{"formula": "bare (-111) surface of monoclinic HfO2", "case": "Cl atom (bonded to Hf of the surface) of the adsorbed product of the step HfCl4 → HfCl3* + Cl*, adsorbed at a surface density of 0.76 × 10¹⁴ per cm²", "xc": "PBEsol ΔSCF on r²SCAN+rVV10 geometries", "remark": "not checked against measurements; the product may have lower forms", "Cl 2p3/2 binding energy shift relative to Cl bonded to Hf in gas-phase HfCl4 [eV]": -3.46}